First-principles data

According to hybrid DFT (HSE06), antisite O on the N sublattice next to interstitial H (O(N)–H(i)) in disilicon dinitride oxide (space group Cmc21) (charge -1, spin 1/2, about C1 symmetry) (remark: this charge is never the stable one) has a net spin on all the H atoms of 0.08 electrons, a net spin on all the N atoms of 0.18 electrons, a net spin on all the O atoms of 0.22 electrons and a net spin on all the Si atoms of 0.51 electrons.
At the r²SCAN+rVV10 level, a C atom (in a molecule with no bond to the surface; bonded to H, O and C) of intact adsorbed MeCHO on amorphous SiO2 with 4.1 OH per nm² (coverage 0.69 per nm²) (remark: one small patch, and a learned potential made the glass; the surface is metastable, as it has a lower form; at best metastable, as a reacted form is lower) shows a bond length C-H of 1.11 Å, a bond length C-O of 1.22 Å, a bond length C-C of 1.48 Å and a height above the adsorbate-free surface's top heavy atom of -0.6 Å.
According to ωB97M-V//ωB97X-D3(BJ), the reaction Ge(NH2)2(g) + e⁻ → Ge(NH2)(g) + NH2⁻(g) (remark: not checked against measurements) has a thermochemical threshold energy at 0 K of 2.93 eV.
According to HSE06 ΔSCF on r²SCAN+rVV10 geometries, an O atom (in CHO2; bonded to C; accepting 3 H bonds from O) of reacted HCOOH (split into CHO2 (on Hf) and H (on O)) on hydroxyl-covered m-HfO2(-111) with terminal OH at 2.3/nm², bridging OH at 2.3/nm² and H2O at 2.3/nm² (coverage 0.76 per nm²) (remark: not checked against measurements; other products may be lower) has a core-level O 1s binding-energy shift (relative to O bonded to C in gaseous HCOOH) of -2.02 eV.
At the DFT (r2SCAN) level, a Ga atom (bonded to 4 O and 1 H; to 4 O without the defect; 1.71 Å from the defect) at interstitial H (charge -1; as H on metal; nearest metals Zn at 1.7 Å, Ga at 1.7 Å, Zn at 2.7 Å, Ga at 3.2 Å and Ga at 3.2 Å) in amorphous InGaZnO4 (remark: not checked against measurements; a learned potential made the glass; usually not the lowest form at this charge; without the cell's charged background, about 0.2 eV higher per unit of positive charge; with the core hole its sign may differ) shows an initial-state Ga 1s binding-energy shift (relative to its element's mean in the defect-free film) of -0.07 eV and an initial-state Ga 1s binding-energy shift (relative to the same atom without the defect) of -0.23 eV.
According to optB86b-vdW on r²SCAN geometries, Si on W's site in W2C (space group P-31m) (remark: not checked against measurements) has a solution energy (against bulk Si and bulk W) of 1.88 eV.
At the ωB97M(2)//PBE0-D3(BJ) level, the gas-phase reaction InF3(SMe2) → InF3 + Me2S (remark: this method missed its lab check) shows a bond dissociation enthalpy at 298 K of 125.1 kJ/mol.
According to r²SCAN+rVV10//rev-vdW-DF2, AlClI adsorbed on Al-terminated Al3Ta(110) (remark: the same calculation in rev-vdW-DF2 missed its lab check) has a formation energy (against Al(s), HCl(g), HI(g) and H2(g)) of -3.41 eV.